Simulation summary

Task: estimate the r2SCAN meta-GGA result for Sn5Si3C4Ge4 (Cm).
Answer: Si–neighbour distance averaged over the 2 closest atoms 1.921 Å and Sn–neighbour distance averaged over the 2 closest atoms 2.259 Å

Task: estimate the r2SCAN meta-GGA result for La2CoSi2 (C2/m).
Answer: Si–neighbour distance averaged over the 2 closest atoms 2.406 Å

Q: What does DFT (PBEsol) give for Y4Ni2Si3Ge (Cm)?
A: The Si–neighbour distance averaged over the 2 closest atoms is 2.404 Å and the Ge–neighbour distance averaged over the 2 closest atoms is 2.402 Å.